Calculated properties

According to HSE06, a Ta–Y defect pair (Ta_Hf–Y_Hf) in m-hafnia (-1 charge state, S = 1/2, symmetry close to C1) has a N↑ − N↓ summed over all Hf atoms of 0.07 electrons, a N↑ − N↓ summed over all O atoms of 0.25 electrons, a N↑ − N↓ summed over all Ta atoms of 0.68 electrons and a N↑ − N↓ summed over all Y atoms of 0.00 electrons.